{"compound": "free-standing (101) slab of polar orthorhombic (Pca21) HfO₂ with 8 cation layers", "system": "polar axis: c, cell area: 36 Å², adsorbed H₂O: 1 per face, H⁺ moved from positive to negative face: 1", "method": "HSE06 on r2SCAN+rVV10 geometries", "remark": "not checked against measurements", "surface energy (mean of both faces, relative to the crystal and free H2O at 0 K) [J/m²]": 0.88, "energy relative to the bulk monoclinic (P21/c) phase and free H2O at 0 K [meV per cation]": 321.6, "energy of the crystal that it was cut from relative to the bulk monoclinic (P21/c) phase [meV per cation]": 72.4, "energy change from the bare film (per cell, taking up H2O, negative if favorable) [eV]": -4.751}
{"compound": "a free-standing (111) film of 5 cation layers cut from monoclinic (P21/c) ZrO2", "system": "at -3% biaxial strain, bare", "method": "LDA on r2SCAN+rVV10 geometries", "remark": "not checked against measurements", "surface energy (mean of both faces, relative to the equally strained crystal) [J/m²]": 1.43, "energy relative to the bulk monoclinic (P21/c) phase without strain [meV per cation]": 442.5, "energy of the equally strained crystal that it was cut from relative to the bulk monoclinic (P21/c) phase without strain [meV per cation]": 28.4, "magnitude of the difference between its faces' vacuum levels [eV]": 0.00}
{"compound": "free-standing (1̄11) slab of monoclinic (P21/c) Hf₀.₅Zr₀.₅O₂ with 5 cation layers", "system": "2 H₂O adsorbed on each side of the slab per 44 Å² cell, alternating Hf and Zr cation planes", "method": "LDA on r2SCAN+rVV10 geometries", "remark": "the same calculation in r2SCAN+rVV10 missed its lab check", "surface energy (mean of both faces, relative to the crystal and free H2O at 0 K) [J/m²]": 0.12, "energy change from the bare film (per H2O taken up, negative if favorable) [eV]": -1.683}